DFT results

Q: What does DFT-PBE give for calcium zirconium titanium oxide (Ca₂ZrTiO₆) (space group Fm-3m)?
A: The formation enthalpy is -3.1 eV per atom.

Task: estimate the DFT-PBEsol result for Ni2CoPtAl4 (space group P4/mmm).
Answer: formation enthalpy -0.7 eV per atom

Q: What does revTPSS give for barium calcium vanadium oxide (BaCaVO₄) (space group I4mm) (remark: doubtful: it includes the strain energy of another functional's geometry)?
A: The formation enthalpy is -2.7 eV per atom.

Q: What does DFT-PBE give for intermetallic Ru₂RhNi (space group P3m1)?
A: The formation enthalpy is 0.0 eV per atom.

Q: What does SevenNet-l3i5 (machine-learned potential) give for intermetallic WMoRu₃Co₃ (space group Pm)?
A: The formation enthalpy is -0.1 eV per atom.

Task: estimate the AM05 result for intermetallic PtNi₂ (space group P-3m1).
Answer: formation enthalpy 0.0 eV per atom

Task: estimate the DFT-r2SCAN result for strontium zirconium oxide (SrZrO₃) (space group P4mm).
Answer: formation enthalpy -3.6 eV per atom
Measurements on SrZrO3 (Pnma) find a formation enthalpy of -1767.3 kJ/mol (298 K).

Task: estimate the DFT-PBE result for La3Sc2N5 (space group C2/m) (remark: doubtful: it includes the strain energy of another functional's geometry).
Answer: formation enthalpy -1.4 eV per atom